Calculated properties

According to PBEsol on rescaled r²SCAN geometries, O bound to the Ru vacancy in Ru-Ti compound RuTi (Pm-3m, No. 221) (remark: not checked against measurements) has a log10 of the vacancy concentration per host atom required to trap 50% of the O at 100 °C of -34.7, a log10 of the vacancy concentration per host atom required to trap 50% of the O at 400 °C of -19.4 and a log10 of the vacancy concentration per host atom required to trap 50% of the O at 800 °C of -12.3.